DFT results

crystal & system & method & remark & thermochemical threshold energy at 0 K [eV] \\
\hline
gas-phase dissociative ionization e⁻ + InF3(NCMe) → InF2(NCMe)⁺ + F + 2 e⁻ & NCMe: acetonitrile & ωB97M-V//ωB97X-D3(BJ) & not checked against measurements & 11.89 \\
electron-impact fragmentation of WOCl4(AsH3) gas into the anion WOCl4⁻ and the cation AsH3⁺ & - & r²SCAN-D4//ωB97X-D3(BJ) & not checked against measurements & 6.63 \\
electron-induced heterolysis AcOH → CH3CO⁺ + OH⁻ in the gas phase & parent molecule: acetic acid & B2GP-PLYP-D3(BJ)//ωB97X-D3(BJ) & not checked against measurements & 9.75 \\
dissociative electron capture by gaseous HNCO to give HNC + O⁻ & parent molecule: isocyanic acid & ωB97M-V//ωB97X-D3(BJ) & not checked against measurements & 4.28 \\